DFT results

rev-vdW-DF2 run on Mn(C5H5)(CO)3 (solid), P21/c molecular crystal with 4 formula units in the primitive unit cell (remark: this method missed its lab check on differences between like compounds; melting and decomposition are ignored; this method overstates metal-organics' vapor pressures, on average over tenfold; a very soft mode may overstate the entropy and pressure; this functional's sublimation energies depend on the pseudopotentials) finished: common logarithm of the equilibrium vapor pressure in Pa at 0 °C = 0.3, common logarithm of the equilibrium vapor pressure in Pa at 25 °C = 1.5, common logarithm of the equilibrium vapor pressure in Pa at 50 °C = 2.5, common logarithm of the equilibrium vapor pressure in Pa at 100 °C = 4.2, T_sub(P_vap = 1 Torr) = 312 K
DFT (r2SCAN) run on titanium-doped ZrO2 in the polar Pca2_1 phase, Ti on 6.25% of cation sites, (111)-oriented film, ε = -2% (biaxial), one Zr30Ti2O64 special quasirandom structure, monodomain, x1 along the long cell axis, x3 along P referenced to fluorite (remark: not checked against measurements) finished: piezoelectric stress coefficient e33 = -2.07 C m⁻², piezoelectric stress coefficient e31 = -1.97 C m⁻², piezoelectric stress coefficient e32 = -2.32 C m⁻², piezoelectric stress coefficient e15 = -0.33 C m⁻², piezoelectric stress coefficient e24 = 0.81 C m⁻²